{"compound": "SiO₂ on Si₀.₇₅Ge₀.₂₅(001) with the in-plane lattice parameter of the Si₀.₇₅Ge₀.₂₅ fixed to that of Si", "system": "Si dangling bond (backed by two Si and one Ge, a model of the Pb1 centre) near the interface, 1.0 Å into the Si0.75Ge0.25 from interface 1, total charge -1, reaction: Si-H → bare Si + H in a nearby bond", "method": "HSE06 + transition-state theory with a kT/h prefactor", "remark": "one path at one site in one model; the products have a lower arrangement; this method missed its lab check", "log10 of the reverse-reaction rate per second with zero-point vibrational energy correction, 125 °C": 9.7, "log10 of the reverse-reaction rate per second with zero-point vibrational energy correction, 400 °C": 11.2}